Formula & Space group & Case & Theory & Result \\
\hline
Mn3Pd20P6 & Fm-3m & - & r2SCAN with spin–orbit coupling & magnetization due to electron spin 0.12 T \\
Cs4CuKSb2 & R-3m, No. 166 & - & r2SCAN+rVV10 & mean Cs Bader volume 41.0 Å^3; mean K Bader volume 27.1 Å^3; mean Cu Bader volume 25.6 Å^3; mean Sb Bader volume 60.8 Å^3 \\
Li4O5Ta & I4/m, No. 87 & - & DFT (r2SCAN) & intraband plasma frequency 0.95 eV; root mean square (RMS) electron velocity on the Fermi surface 1.45 ×10⁵ m/s; electrical resistivity times electron MFP 87.2 ×10⁻¹⁶ Ω m²; smallest principal plasma frequency 0.61 eV; ħω_p (max) 1.08 eV; resistivity–mean free path product along the best axis 71.2 ×10⁻¹⁶ Ω m² \\
AsLa2Pt4Sb3 & P-4m2, No. 115 & - & DFT (r2SCAN) & Pt–As nearest-neighbor distance 2.61 angstrom; Pt–Sb nearest-neighbor distance 2.61 angstrom; La–Pt nearest-neighbor distance 3.44 angstrom \\
Fe2NiPt8 & C2/m & - & DFT (r2SCAN) & ⟨q_Bader⟩(Fe) 0.97 e; ⟨q_Bader⟩(Ni) 0.51 e; ⟨q_Bader⟩(Pt) -0.31 e \\
Cl6CuNiTl2 & I4/mmm, No. 139 & - & r2SCAN+U & VBM offset between the two spin channels 0.20 eV; absolute difference between majority- and minority-spin CBM energies 1.23 eV \\
C2Hf4InSe & P-6m2, No. 187 & - & DFT (r2SCAN) & compression modulus 151 GPa \\
In3N3Sc4Zr2 & C2/c, No. 15 & - & DFT (r2SCAN) & density of states at the Fermi level 0.36 per eV per atom \\
C5Ti5V & C2/m, No. 12 & - & DFT (r2SCAN) & elastic stiffness constant C46 2.7 GPa \\
Ta14WIr & Cmmm & 193Ir Mössbauer spectrum & DFT (r2SCAN) & Ir Mössbauer isomer shift with respect to iridium metal 1.17 mm/s \\
CCa2F2O3 & Pbcn, No. 60 & - & DFT (r2SCAN) & ∂Eg/∂p 39.2 meV/GPa; theoretical derivative of the band gap with respect to ln V -2.93 eV; B 74.8 GPa \\
Pd5ZnZr6 & P-1, No. 2 & - & DFT (r2SCAN) & enthalpy of formation -0.56 eV per atom \\
Au3Ba2BiGa4 & P-4m2, No. 115 & - & DFT (r2SCAN) & Au–Ga nearest-neighbor distance 2.59 angstrom; Ga–Bi nearest-neighbor distance 2.86 angstrom; Ba–Ga nearest-neighbor distance 3.53 angstrom \\
Sc3Zr & Pmm2, No. 25 & - & DFT (r2SCAN) & ⟨q_Bader⟩(Sc) 0.78 e; ⟨q_Bader⟩(Zr) -2.22 e \\
MnNa2S4Sn & C2, No. 5 & - & r2SCAN+rVV10 & mean Na Bader volume 9.7 Å^3; mean Mn Bader volume 13.8 Å^3; mean Sn Bader volume 17.4 Å^3; mean S Bader volume 33.0 Å^3 \\
Br5GaLi4 & P3m1, No. 156 & - & r2SCAN+rVV10 & electron mass m* in the basal (ab) plane 0.97 mₑ \\
SnSr2Te3 & Immm, No. 71 & - & r2SCAN+rVV10 & compression modulus 39 GPa \\
CaRu4P3 & P4/mmm & - & DFT (r2SCAN) & elastic stiffness constant C11 252 GPa; elastic stiffness constant C12 124 GPa; elastic stiffness constant C13 43.2 GPa; elastic stiffness constant C33 120 GPa; elastic stiffness constant C44 45.7 GPa; elastic stiffness constant C66 149 GPa \\
Cu(IO3)(OH) & Pnma & - & r2SCAN+rVV10 & Cu 3d PDOS per atom integrated over occupied states 9.2; occupied Cu 3d band center relative to the valence band maximum -1.83 eV; H 1s PDOS per atom integrated over occupied states 0.3; occupied H 1s band center relative to the valence band maximum -6.80 eV; I 5p PDOS per atom integrated over occupied states 2.2; occupied I 5p band center relative to the valence band maximum -5.74 eV \\
feldspar-type Ga2O8Si2Sr & - & - & DFT (r2SCAN) & n-type DOS effective mass 0.47 mₑ; conduction-band effective DOS at 300 K 8e+18 per cm³; splitting between the lowest and second-lowest conduction bands 1.50 eV; hole effective mass mh* 13 mₑ; hole DOS effective mass 9.5 mₑ; VB effective density of states at 300 K 7.3e+20 per cm³ \\
LaLiPbSe3 & P2_1/m, No. 11 & - & hybrid DFT (HSE06) & theoretical band gap Eg 2.15 eV \\
Ta4BC & P2/m & - & DFT (r2SCAN) & density of states at the Fermi level 0.51 per eV per atom \\
GaPbS3Tl & Cmcm, No. 63 & - & hybrid DFT (HSE06) & theoretical Eg (direct) 1.83 eV; theoretical band gap with SOC 1.39 eV; theoretical SOC-corrected minimum direct gap 1.53 eV \\
Cl4NaNp & Imma, No. 74 & - & r2SCAN+rVV10 & n-type DOS effective mass 30 mₑ; conduction-band effective DOS at 300 K 4.1e+21 per cm³; energy of the next same-spin conduction band above the lowest conduction band 0.00 eV; hole DOS effective mass 21 mₑ; VB effective density of states at 300 K 2.5e+21 per cm³; separation of the two highest valence bands in the VBM spin channel 0.00 eV \\